Task: estimate the r2SCAN result for cubic Mg6Cu16Si7 (Fm-3m).
Answer: shear modulus G 64.9 GPa, E 165 GPa, Poisson's ratio ν 0.28, theoretical density 5.81 g cm⁻³, B 123 GPa and A_U 0.10
In experiments on it, the density is 5.57 g/cm³ (Th6Mn23 type).

Q: What does r2SCAN give for Y3PdPtAgIn3 (P-6)?
A: The shear modulus G is 41.0 GPa, the E is 107 GPa, the Poisson's ratio ν is 0.31, the theoretical density is 8.52 g cm⁻³, the B is 91.5 GPa and the A_U is 0.83.

Task: estimate the r2SCAN result for trigonal Al2C (P-3m1).
Answer: shear modulus G 102 GPa, E 244 GPa, Poisson's ratio ν 0.20, theoretical density 2.98 g cm⁻³, B 132 GPa and A_U 1.2

Task: estimate the r2SCAN+rVV10 result for orthorhombic RbPbPS4 (P212121).
Answer: shear modulus G 6.4 GPa, E 17.4 GPa, Poisson's ratio ν 0.36, theoretical density 4.04 g cm⁻³, B 19.5 GPa and A_U 9.8
As measured, RbPbPS4 (phase not stated) has a density of 4.053 g/cm³ (153 K, X-ray density, below the 182-184 K transition).

Task: estimate the r2SCAN result for Sc2Fe3Co (R-3m).
Answer: shear modulus G 75.9 GPa, E 190 GPa, Poisson's ratio ν 0.25, theoretical density 6.05 g cm⁻³, B 127 GPa and A_U 0.19

Q: What does r2SCAN give for orthorhombic CaMg6Ga6 (Immm)?
A: The shear modulus G is 24.0 GPa, the E is 62.3 GPa, the Poisson's ratio ν is 0.30, the theoretical density is 3.88 g cm⁻³, the B is 51.8 GPa and the A_U is 0.30.

Q: What does r2SCAN give for CaB2C2 (I4/mcm)?
A: The shear modulus G is 103 GPa, the E is 248 GPa, the Poisson's ratio ν is 0.21, the theoretical density is 2.70 g cm⁻³, the B is 112 GPa and the A_U is 2.4.

Q: What does r2SCAN+rVV10 give for orthorhombic silicon monosulfide (Cmc21)?
A: The shear modulus G is 22.4 GPa, the E is 54.1 GPa, the Poisson's ratio ν is 0.21, the theoretical density is 2.26 g cm⁻³, the B is 22.4 GPa and the A_U is 4.1.
In experiments on SiS (phase not stated), the density is 1.85 g/cm³.

Task: estimate the r2SCAN result for K2FeC4O4 (Fddd).
Answer: shear modulus G 7.8 GPa, E 21.1 GPa, Poisson's ratio ν 0.35, theoretical density 2.23 g cm⁻³, B 22.1 GPa and A_U 0.65

Task: estimate the r2SCAN+U result for rhombohedral Zn2TiWO6 (R3).
Answer: shear modulus G 29.6 GPa, E 85.0 GPa, Poisson's ratio ν 0.43, theoretical density 7.12 g cm⁻³, B 214 GPa and A_U 13

Q: What does r2SCAN give for BaAg2CuF8 (I-4)?
A: The shear modulus G is 12.0 GPa, the E is 33.9 GPa, the Poisson's ratio ν is 0.41, the theoretical density is 5.64 g cm⁻³, the B is 59.9 GPa and the A_U is 4.1.

Q: What does r2SCAN give for hexagonal ScFe3B2 (P6/mmm)?
A: The shear modulus G is 94.7 GPa, the E is 245 GPa, the Poisson's ratio ν is 0.29, the theoretical density is 6.06 g cm⁻³, the B is 196 GPa and the A_U is 1.2.

Task: estimate the r2SCAN result for La6CoGe2S14 (P3).
Answer: shear modulus G 31.7 GPa, E 81.4 GPa, Poisson's ratio ν 0.29, theoretical density 4.55 g cm⁻³, B 63.4 GPa and A_U 0.14
Experimentally, La6CoGe2S14 (hexagonal, P63) has a density of 4.607 g/cm³ (from X-ray cell).

Task: estimate the r2SCAN result for ScCo2Ge2 (I4/mmm).
Answer: shear modulus G 75.9 GPa, E 188 GPa, Poisson's ratio ν 0.24, theoretical density 7.02 g cm⁻³, B 120 GPa and A_U 0.10

Task: estimate the r2SCAN result for Co4Al3Ge (Pmmm).
Answer: shear modulus G 114 GPa, E 284 GPa, Poisson's ratio ν 0.25, theoretical density 7.02 g cm⁻³, B 186 GPa and A_U 0.25

Q: What does r2SCAN give for tetragonal WZnAl2 (I4/mmm)?
A: The shear modulus G is 120 GPa, the E is 290 GPa, the Poisson's ratio ν is 0.21, the theoretical density is 8.63 g cm⁻³, the B is 165 GPa and the A_U is 0.56.

Q: What does r2SCAN+U give for monoclinic AgNiP4O12 (C2/c)?
A: The shear modulus G is 31.9 GPa, the E is 80.6 GPa, the Poisson's ratio ν is 0.26, the theoretical density is 3.58 g cm⁻³, the B is 52.7 GPa and the A_U is 0.97.

Task: estimate the r2SCAN+U result for AgMn7O12 (Im-3).
Answer: shear modulus G 75.2 GPa, E 201 GPa, Poisson's ratio ν 0.34, theoretical density 5.73 g cm⁻³, B 204 GPa and A_U 0.03

Task: estimate the r2SCAN result for URe2 (Cmcm).
Answer: shear modulus G 29.0 GPa, E 82.8 GPa, Poisson's ratio ν 0.43, theoretical density 18.6 g cm⁻³, B 184 GPa and A_U 2.6

Q: What does r2SCAN+rVV10 give for monoclinic GeSbS (C2/m)?
A: The shear modulus G is 10.9 GPa, the E is 28.9 GPa, the Poisson's ratio ν is 0.33, the theoretical density is 4.83 g cm⁻³, the B is 23.4 GPa and the A_U is 21.

Task: estimate the r2SCAN result for tetragonal Zr2CoNiIr2Al2 (P-4m2).
Answer: shear modulus G 65.8 GPa, E 177 GPa, Poisson's ratio ν 0.34, theoretical density 10.1 g cm⁻³, B 190 GPa and A_U 0.61

Task: estimate the r2SCAN result for monoclinic K3AlO3 (C2/m).
Answer: shear modulus G 17.4 GPa, E 46.4 GPa, Poisson's ratio ν 0.33, theoretical density 2.66 g cm⁻³, B 44.5 GPa and A_U 2.9

Q: What does r2SCAN give for rhombohedral Ca3Ag7Ga2 (R-3m)?
A: The shear modulus G is 15.9 GPa, the E is 44.1 GPa, the Poisson's ratio ν is 0.39, the theoretical density is 6.73 g cm⁻³, the B is 67.1 GPa and the A_U is 2.2.

Task: estimate the r2SCAN result for monoclinic AgTeO3 (P21/m).
Answer: shear modulus G 37.7 GPa, E 98.1 GPa, Poisson's ratio ν 0.30, theoretical density 6.81 g cm⁻³, B 78.0 GPa and A_U 0.85

Q: What does r2SCAN give for monoclinic SrTi(PO4)2 (C2/m)?
A: The shear modulus G is 51.4 GPa, the E is 126 GPa, the Poisson's ratio ν is 0.22, the theoretical density is 3.48 g cm⁻³, the B is 66.4 GPa and the A_U is 0.87.
As measured, SrTi(PO4)2 (C2/c) has a density of 3.492 g/cm³ (single crystal, 298 K, X-ray density, single-crystal X-ray diffraction).

Task: estimate the r2SCAN result for tetragonal ScIrIn5 (P4/mmm).
Answer: shear modulus G 33.6 GPa, E 89.3 GPa, Poisson's ratio ν 0.33, theoretical density 8.78 g cm⁻³, B 86.8 GPa and A_U 0.23

Q: What does r2SCAN give for tetragonal Cu2HgSiSe4 (I-42m)?
A: The shear modulus G is 25.7 GPa, the E is 68.3 GPa, the Poisson's ratio ν is 0.33, the theoretical density is 6.19 g cm⁻³, the B is 66.6 GPa and the A_U is 0.89.
Experimentally, Cu2HgSiSe4 (wurtz-stannite, Pmn21) has a density of 6.248 g/cm³ (300 K, X-ray).

Q: What does r2SCAN+rVV10 give for tetragonal La4PSe3 (I4/mmm)?
A: The shear modulus G is 41.0 GPa, the E is 104 GPa, the Poisson's ratio ν is 0.27, the theoretical density is 6.12 g cm⁻³, the B is 76.8 GPa and the A_U is 2.0.

Task: estimate the r2SCAN result for monoclinic Na17Al5O16 (Cm).
Answer: shear modulus G 38.7 GPa, E 97.2 GPa, Poisson's ratio ν 0.26, theoretical density 2.58 g cm⁻³, B 66.3 GPa and A_U 0.05

Q: What does r2SCAN give for tetragonal Ti2VGe2 (P4/mbm)?
A: The shear modulus G is 96.3 GPa, the E is 235 GPa, the Poisson's ratio ν is 0.22, the theoretical density is 6.29 g cm⁻³, the B is 138 GPa and the A_U is 0.22.

Q: What does r2SCAN give for TiTa2Mn (P4/mmm)?
A: The shear modulus G is 85.0 GPa, the E is 222 GPa, the Poisson's ratio ν is 0.31, the theoretical density is 12.2 g cm⁻³, the B is 189 GPa and the A_U is 0.46.

Q: What does r2SCAN+U give for Bi2NiGaO6 (R3)?
A: The shear modulus G is 59.3 GPa, the E is 154 GPa, the Poisson's ratio ν is 0.30, the theoretical density is 8.73 g cm⁻³, the B is 122 GPa and the A_U is 0.29.